Calculations on a random mixed crystal of Ba4GeAs3P in P-43n, cubic with r²SCAN+rVV10 yield an E_mix of 1.6 meV per atom, an Ω (regular solution model) of 0.019 eV per shared site, a density ρ of 4.93 g/cm^3 and a volume in excess of the Vegard's law prediction of 0.0 %.

With r²SCAN, we obtain for a random mixed crystal of AlNb0.75Ta0.25O4 in C2/m, monoclinic an E_mix of 0.2 meV per atom, an Ω (regular solution model) of 0.006 eV per shared site, a density ρ of 4.85 g/cm^3 and a volume in excess of the Vegard's law prediction of 0.0 %.

With r²SCAN+rVV10, we obtain for a random mixed crystal of WSSe in P6_3/mmc, hexagonal an E_mix of 2.4 meV per atom, an Ω (regular solution model) of 0.014 eV per shared site, a density ρ of 8.38 g/cm^3 and a volume in excess of the Vegard's law prediction of 0.6 %.

Calculations on a random mixed crystal of PdSe0.75S0.25 in P4_2/m, tetragonal with r²SCAN yield an E_mix of 7.5 meV per atom, an Ω (regular solution model) of 0.080 eV per shared site, a density ρ of 7.45 g/cm^3 and a volume in excess of the Vegard's law prediction of 0.0 %.